Calculated properties

PW6B95-D3(BJ)//ωB97X-D3(BJ) predicts that the bimolecular gas-phase insertion step SiCl$_2$ + MoO$_2$I$_2$ → MoO$_2$(SiCl$_2$I)I (remark: the same calculation in ωB97M-V missed its lab check on transition metals' reaction enthalpies; a species has a lower, rearranged form) has an enthalpy of reaction at 298 K of -102.0 kJ mol⁻¹.

ωB97M-V//PBE0-D3(BJ) predicts that the gas-phase reaction Ir(thd)(cod) + H2 → IrH(cod) + Hthd (cod: 1,5-cyclooctadiene, thd: 2,2,6,6-tetramethyl-3,5-heptanedionato) (remark: not checked against measurements) has a reaction enthalpy at 298 K of 192.5 kJ mol⁻¹, a ΔG (298 K, 1 bar) of 165 kJ mol⁻¹, a ΔG (500 K, 1 bar) of 144 kJ mol⁻¹ and a ΔG (700 K, 1 bar) of 125 kJ mol⁻¹.

PBE0-D3(BJ)//ωB97X-D3(BJ) gives the gas-phase ligand-exchange pathway from Cu(acac)2 + AlH$_3$ to CuH(acac) + AlH$_2$(acac) (acac: acetylacetonate) (remark: not checked against measurements) an enthalpy of reaction at 298 K of -108.9 kJ mol⁻¹.

r²SCAN-D4//ωB97X-D3(BJ) predicts that the gas-phase oxidative addition of HI to RhH(CO)$_3$ to form RhH$_2$I(CO)$_3$ (remark: the same calculation in ωB97M-V missed its lab check on transition metals' reaction enthalpies; the path may end in a higher isomer of the product) has an enthalpy of reaction at 298 K of -86.4 kJ mol⁻¹.

RPBE//PBE0-D3(BJ) gives the gas-phase reaction Al(C2H5)F2 → AlHF2 + C2H4 (remark: the same calculation in ωB97M-V missed its lab check) a reaction enthalpy at 298 K of 107.1 kJ mol⁻¹.

ωB97M(2)//PBE0-D3(BJ) gives the gas-phase reaction GeMe3(nPr) → GeHMe3 + propene (remark: not checked against measurements) a reaction enthalpy at 298 K of 107.4 kJ mol⁻¹.

r²SCAN-D4//ωB97X-D3(BJ) predicts that the gas-phase silylation reaction Ga(CH$_3$)$_3$ + Si$_2$H$_6$ → Ga(SiH$_3$)(CH$_3$)$_2$ + SiH$_3$CH$_3$ (remark: not checked against measurements) has an enthalpy of reaction at 298 K of -21.6 kJ mol⁻¹.

ωB97M(2)//PBE0-D3(BJ) predicts that the gas-phase reaction Ge(vinyl)4 → GeH(vinyl)3 + C2H2 (remark: not checked against measurements) has a reaction enthalpy at 298 K of 164.1 kJ mol⁻¹.

rev-vdW-DF2//PBE0-D3(BJ) predicts that the gas-phase reaction SiF(CH3)3 → SiF(CH2)(CH3) + CH4 (remark: not checked against measurements) has a reaction enthalpy at 298 K of 220.1 kJ mol⁻¹.

PW6B95-D3(BJ)//ωB97X-D3(BJ) predicts that the gas-phase oxidative addition Rh(C2H4)(acac) + CH3CH2I → Rh(C2H4)(C2H5)(acac)I (acac: acetylacetonate) (remark: the same calculation in ωB97M-V missed its lab check on transition metals' reaction enthalpies) has an enthalpy of reaction at 298 K of -143.0 kJ mol⁻¹.

r²SCAN-D4//PBE0-D3(BJ) gives the gas-phase reaction Hf(MeCp)2Me(OMe) + HF → Hf(MeCp)2MeF + MeOH (remark: not checked against measurements) a reaction enthalpy at 298 K of -53.3 kJ mol⁻¹.

PW6B95-D3(BJ)//ωB97X-D3(BJ) predicts that the bimolecular gas-phase insertion step SiCl$_2$ + AlF$_3$ → Al(SiCl$_2$F)F$_2$ has an enthalpy of reaction at 298 K of -106.5 kJ mol⁻¹.